Simulation summary

ordered Cd₀.₅Hg₀.₂₅Zn₀.₂₅S in P1, No. 1, neutral S-site vacancy (VS) (next to 3 Cd and 1 Zn), 32-atom host supercell, chemical potentials taken from the elemental phases by r²SCAN → formation energy E_f 2.71 eV
As4 Ga7 N3 in R3, No. 146, neutral Ga-site vacancy (VGa) (site 3 of 3), 42-atom host supercell, chemical potentials taken from the elemental phases by r²SCAN+D3(BJ)-ATM → formation energy E_f 3.43 eV
Fe3 Pt3 V2 in Pmmm, No. 47, neutral Pt-on-vanadium antisite (Pt_V), 32-atom host supercell, chemical potentials taken from the elemental phases by BEEF-vdW (remark: doubtful: it includes the strain energy of another functional's geometry) → formation energy E_f 0.78 eV
ordered In₀.₂₅Ga₀.₅Al₀.₂₅As in Pmm2, No. 25, neutral Ga-site vacancy (VGa) (site 3 of 3), 32-atom host supercell, chemical potentials taken from the elemental phases by HSE06 (remark: doubtful: it includes the strain energy of another functional's geometry) → formation energy E_f 4.29 eV
C1 N2 Zr3 in P6̄m2, No. 187, neutral Zr-site vacancy (VZr) (site 3 of 4), 36-atom host supercell, chemical potentials taken from the elemental phases by BEEF-vdW (remark: doubtful: it includes the strain energy of another functional's geometry) → formation energy E_f 7.65 eV
Cd3HgSe4 in Pmc21, neutral Hg-on-Cd antisite (site 1 of 2), 32-atom cell, from the pure elements by MACE-MPA-0 (machine-learned potential) → formation energy E_f 0.86 eV
MnMoP2 in P63/mmc, neutral Mo vacancy, 32-atom cell, from the pure elements by HSE06 (remark: doubtful: it includes the strain energy of another functional's geometry) → formation energy E_f 3.95 eV
Zr5P2Se4 in C2/m, neutral Se vacancy (3-fold site), 33-atom cell, from the pure elements by HSE06+D3(BJ) (remark: doubtful: it includes the strain energy of another functional's geometry) → formation energy E_f 3.49 eV